Calculated properties

Within r2SCAN+rVV10, an unsupported 2-cation-layer HfO$_2$ (110) slab cleaved from the tetragonal P42/nmc phase (indexed to lattice parameters 3.6, 3.6 and 5.2 Å, clean slab with relaxed in-plane lattice vectors, areas of the bulk-truncated slab) (remark: not checked against measurements) is found to have a parent-crystal ΔE vs. bulk monoclinic (P21/c) of 127.8 meV per cation. the reaction Si3H8* + Br* → SiH3SiH2SiH2* + HBr* on Si-terminated tetragonal MoSi2(112) precovered with 6.5 Br per nm² (1.24 nm² cell) was studied in r2SCAN+rVV10//rev-vdW-DF2 (remark: not checked against measurements; the surface itself rearranges; the layer rearranges into a higher form than its reference, and a lower one may exist; the layer has a lower arrangement that the search missed), where its reaction energy at infinite separation of the adsorbed species equals 0.98 eV. The ligand transfer O* + SiF4 → O-SiF3* + F*, which hands F to a top In atom (originally bonded to 5 O) on pristine bixbyite In$_2$O$_3$(111) surface (periodic surface cell, 1.78 nm² in area) was studied in RPBE//r2SCAN+rVV10 (remark: not checked against measurements; a higher saddle may lie on the way; the ligand ends on another atom; the saddle covers only a later part of the step), where its activation energy from the adsorbed state equals 0.29 eV and its transition-state energy relative to the separated reactants equals 0.28 eV. The Hf-vacancy pair (Hf$_\text{Al}$–V$_\text{Al}$) in wurtzite AlN (P6$_3$mc) (spin-3/2 center with charge +1, near-Cs symmetry) was studied in HSE06 hybrid DFT (remark: the ground state is unsure), where its summed spin population Σρ(Al) equals 0.03 electrons, its summed spin population Σρ(Hf) equals -0.01 electrons and its summed spin population Σρ(N) equals 2.98 electrons. interfacial Nb in the Ir(111)/Ti-TiN(111) coincidence interface (Ti-terminated TiN) (substituting on the most open Ir site, one solute atom per 1.02 nm², matched at 16:13 surface cells, rotated by 13.9°, TiN strained by 0.8% and 0.8%) was studied in r2SCAN meta-GGA (remark: not checked against measurements; an idealized interface, with no sites tried inside the TiN), where its solute binding energy relative to a substitutional site in bulk Ir, negative if bound equals 1.58 eV. Within transition-state theory on HSE06-D3(BJ)//r2SCAN+rVV10 with a ωB97M-V cluster correction, the reaction O-SiMe2Cl* + H2O → O-SiMe2(OH)* + HCl (co-reactant's ligand exchange; following O-H* + SiMe2Cl2 → O-SiMe2Cl* + HCl; the grafted Si is bonded to one O of the surface) on amorphous SiO$_2$ with 4.1 × 10¹⁴ OH groups/cm² (simulation box cross-sectional area: 1.45 nm2) (remark: r2SCAN+rVV10 missed its lab check on barriers; one patch of a glass that a learned potential made) is found to have a log10 of the rate constant (s⁻¹) for reaction from the adsorbed state at 300 °C of 1.0 and a log10 of the rate constant (s⁻¹) for reaction from the adsorbed state at 400 °C of 2.2. Within G0W0@r2SCAN + r2SCAN+rVV10 relaxation energies, Se on O's site in α-MoO3 (Pnma) (on the 4c site with 1 Mo neighbours at a mean 1.67 Å) (remark: the host's gap is unsure; not converged with the cell's size; not checked against measurements) is found to have a charge-state transition level (4+/2+) referenced to the VBM of 1.56 eV and a charge-state transition level (2+/0) referenced to the VBM of 1.99 eV. Within r2SCAN meta-GGA, an O atom (bonded to 1 In and 2 Ga; 3.46 Å from the defect) at an O vacancy with one H 2.3 Å away (charge -1; as H on metal; the missing O was bonded to 1 In, 1 Ga and 1 Zn; the metals nearest to the vacant site are Ga at 1.6 Å, In at 1.8 Å, Zn at 2.6 Å, Zn at 2.9 Å and Ga at 3.4 Å) in amorphous In-Ga-Zn oxide (In:Ga:Zn = 2:1:1) (remark: not checked against measurements; a learned potential made the glass; metals trap two of the electrons, and in HSE06 such forms are almost never as stable as charge +1; without the cell's charged background, about 0.2 eV higher per unit of positive charge; with the core hole its sign may differ) is found to have a ΔE$_B$(O 1s, initial state) with respect to the pristine-film O average of 0.46 eV and an O 1s binding energy shift in the initial-state approximation, relative to the same atom without the defect of 0.04 eV. the complex between the products RhBr(CO)$_2$ and CH$_3$CHCH$_2$ of the gas-phase Rh(CH$_2$CHCH$_2$)(CO)$_2$ + HBr protolysis (in the singlet electronic state) was studied in PBE0-D3(BJ)//ωB97X-D3(BJ) (remark: not checked against measurements), where its enthalpy relative to the separated reactants at 298 K equals -108.7 kJ mol⁻¹. Within G0W0@ωB97X-D3(BJ)//ωB97X-D3(BJ), gaseous La(NH2)(NMe2)2 (name: amidobis(dimethylamido)lanthanum) (remark: not checked against measurements) is found to have an electron binding energy of occupied level 13, numbered downward from the highest with degenerate levels taken together of 22.3 eV, an electron binding energy of occupied level 14, numbered downward from the highest with degenerate levels taken together of 23.5 eV, an electron binding energy of occupied level 15, numbered downward from the highest with degenerate levels taken together of 24.2 eV, an electron binding energy of occupied level 16, numbered downward from the highest with degenerate levels taken together of 24.7 eV, an electron binding energy of occupied level 17, numbered downward from the highest with degenerate levels taken together of 25.4 eV and an electron binding energy of occupied level 18, numbered downward from the highest with degenerate levels taken together of 26.8 eV. the •As(Ga2As) dangling bond near the Al$_2$O$_3$/GaAs(001) interface with As termination (1.2 Å into the GaAs from interface 1, the upper As-terminated (001) face of GaAs against Al2O3, total charge 0, reaction: As• + HF → As-F + H) was studied in r2SCAN meta-GGA (remark: one path at one site in one model; the released atom ends up bonded, not free; an end point may not be fully relaxed; the path dips below its start; not checked against measurements), where its reaction energy equals 1.03 eV. Within LAK with a full core hole on r2SCAN geometries, an O atom (neighbours In at 2.04 Å (which has 5 O), In at 2.10 Å (5 O), In at 2.10 Å (5 O); 3.03 Å from the defect) at an O vacancy (charge +2; the missing O was bonded to 4 In and 1 Zn; nearest metals Zn at 2.3 Å, In at 2.4 Å, In at 2.4 Å, In at 2.5 Å and In at 2.8 Å) in amorphous indium zinc oxide with an atomic In:Zn ratio of 2:1 (broadening = 1 eV, energy calibrated to expt. ZnO peak) (remark: not checked against measurements; a learned potential made the glass; includes a lasting rearrangement of the glass) is found to have an O K-edge absorption cross section at the 1st of 4 peaks of 0.93 Mb, an absolute height of the 2nd of 4 peaks in the oxygen K-edge absorption spectrum of 0.63 Mb, a σ$_{abs}$ at the 3rd of 4 O K-edge peaks of 0.72 Mb and a cross section at the 4th of 4 maxima in the O K-edge XANES of 0.31 Mb. Si at a substitutional site in cubic Au (Fm$\bar{3}$m) was studied in r2SCAN meta-GGA, where its Bader charge on Si equals 0.56 e, its magnetic moment on the Si atom equals 0 μ_B, its Ω$_{rel}$ equals -2.0 Å3 and its d$_{min}$(Si-Au) equals 2.81 angstrom. Within rev-vdW-DF2, an ordered monolayer of the alkyne C8H6 (R-C≡CH → RCC* + ½ H2, R = phenyl) on bare Co(0001) substrate (3.17 molecules per square nanometre, with 1 in the computational cell) (remark: not checked against measurements) is found to have a monolayer formation energy per molecule from the uncoated substrate and the vapor (negative values favorable) of -2.44 eV, a reaction energy per unit area relative to the uncoated surface and gas-phase molecules (negative = favorable) of -7.8 eV/nm² and a work function of the bare surface of 5.23 eV. Within DFT (PBEsol), Pd diffusion along the (11-22)[1-100] symmetric tilt grain boundary in hcp Ru (remark: the same calculation in r2SCAN missed its lab check) is found to have a diffusion activation energy along [1$\bar{1}$00], including any defect formation of 4.49 eV, a diffusion activation energy along [11$\bar{2}$$\bar{3}$], including any defect formation of 3.66 eV, an activation energy in the easiest direction minus the bulk value of -1.63 eV and an E$_a$,gb(min) − E$_a$,bulk + ΔE$_{seg}$ of -1.86 eV. Within r2SCAN meta-GGA, a Zn atom (bonded to 3 O; to 5 O without the defect; 1.85 Å from the defect) at an O vacancy holding one H (charge -1; as H on metal; the missing O was bonded to 1 In and 3 Zn; nearest metals In at 1.7 Å, Zn at 1.9 Å, Zn at 2.0 Å, Zn at 2.2 Å and Zn at 3.1 Å) in amorphous indium zinc oxide with an atomic In:Zn ratio of 1:3 (remark: such values missed their lab check; a learned potential made the glass; it may ionize in a larger cell; metals trap two of the electrons, and in HSE06 such forms are almost never as stable as charge +1) is found to have a ⁶⁷Zn quadrupole coupling constant (C_Q) of 8.3 MHz and an electric field gradient asymmetry parameter of 0.89. Within r2SCAN+rVV10, h-BN-like ZnO with 41.7% Ca substitution on the cation sublattice, layers constrained to be planar (σ = 0, single SQS configuration, Zn$_{28}$Ca$_{20}$O$_{48}$) is found to have a volume per cation site of 26.41 Å3 and a unit-cell c/a ratio of 1.267. phosphorus interfacial diffusion at the coincidence-lattice interface of Ir(111) against O-terminated SiO$_2$ α-quartz (0001) (commensurate 13:4 interface supercell, rotated 13.9°, SiO$_2$ strained -0.4%/-0.4%) was studied in DFT (PBEsol) (remark: the same calculation in r2SCAN missed its lab check; an idealized interface; metastable, as the host can rebuild around the defect), where its ΔE$_{int}$ for P (interstitial or interstitialcy, relative to the most stable P state there) equals 0.00 eV. Within r2SCAN molecular dynamics, the recoil ejection of SiF3 from the surface of Si(100)(2×1) with H–Si–Si–H dimers after taking up 5.1 × 10¹⁴ HF/cm² (5.412 eV of recoil energy imparted along the outward normal to the entire SiF$_3$ moiety, attached via 1 Si–Si bond with its Si lying 1.48 Å beneath the topmost atom, 1.18 nm² simulation cell, 0 K, single run) is found to have a normal component of the SiF$_3$ kinetic energy after 298.3 fs of 0.07 eV and a normal component of the SiF$_3$ kinetic energy after 430.3 fs of 0.06 eV. The B-Sn pair (B$_\text{Ga}$–Sn$_\text{Ga}$) in wurtzite GaN (charge +1, atom: Sn with 4 N at 2.04 to 2.08 Å, part of the defect) was studied in PBEsol ΔSCF on r2SCAN geometries (remark: such values missed their lab check, which had only other elements), where its Sn 3d XPS chemical shift vs. Sn on the Ga site (q = +1) equals 0.00 eV. Cd hopping between interstitial positions in hexagonal V$_2$AlC (P6$_3$/mmc) was studied in r2SCAN meta-GGA (remark: not checked against measurements), where its migration barrier within the (001) plane equals 0.27 eV, its upper bound on the barrier to 3D long-range migration, E$_m$ equals 8.02 eV and its transition-state solution energy of Cd, highest saddle, vs. elemental bulk Cd equals 5.09 eV. the gas-phase dissociative ionization e⁻ + Hf(MeCp)Me → HfMe⁺ + MeCp + 2 e⁻ was studied in CCSD(T)//ωB97X-D3(BJ) (remark: not checked against measurements), where its thermodynamic threshold energy at 0 K equals 10.77 eV. gaseous MnOF (name: fluorooxomanganese) was studied in G0W0@ωB97X-D3(BJ)//ωB97X-D3(BJ) (remark: not checked against measurements; spin-contaminated), where its electron binding energy of occupied level 1, numbered downward from the highest with degenerate levels taken together equals 10.8 eV, its electron binding energy of occupied level 2, numbered downward from the highest with degenerate levels taken together equals 11.1 eV, its electron binding energy of occupied level 3, numbered downward from the highest with degenerate levels taken together equals 12.4 eV, its electron binding energy of occupied level 4, numbered downward from the highest with degenerate levels taken together equals 12.7 eV, its electron binding energy of occupied level 5, numbered downward from the highest with degenerate levels taken together equals 13.0 eV and its electron binding energy of occupied level 6, numbered downward from the highest with degenerate levels taken together equals 13.0 eV. An N atom (bonded to 2 C and Si) of intact adsorbed SiH3(NiPr2) on distorted, bare (100) slab of cubic TaN (adsorbed at a surface density of 0.65 × 10¹⁴ per cm²) was studied in PBEsol ΔSCF on r2SCAN+rVV10 geometries (remark: its lab check passed, but had no case like this; the thin slab distorts; the surface is metastable, as it has a lower form; the slab is probably too thin, so it may be 0.4 eV off; at best metastable, as a reacted form is lower; the hole is probably overscreened in this small cell), where its N 1s core-level binding energy relative to E$_F$ (calibrated against one experimental peak) equals 399.09 eV and its nitrogen 1s core-electron binding energy shift (ΔCEBE) from the same level in the substrate equals 0.45 eV.